Computed values

diamond cubic silicon, tellurium-vacancy complex, charge -1, spin 1/2, about Cs symmetry, nucleus: Si with 3 Si at 2.36 to 2.40 Å, with the most spin, mean of 2 alike / DD-PBE0 on HSE06 geometries (remark: the isotropic part lacks core polarization) / isotropic HFCC of ²⁹Si -307 MHz / ²⁹Si anisotropic hyperfine parameter b (with A∥ = a + 2b) -21.3 MHz
4H-silicon carbide, interstitial tantalum atom, 4H polytype, charge 0, spin 1/2, about C3v symmetry, nucleus: Si with 4 C at 1.86 to 2.00 Å and 1 Ta at 2.47 Å, 2.47 Å from the atom with the most spin, mean of 3 alike / PBEsol on HSE06 geometries (remark: the isotropic part lacks core polarization) / isotropic HFCC of ²⁹Si 2.64 MHz / ²⁹Si anisotropic hyperfine parameter b (with A∥ = a + 2b) -1.41 MHz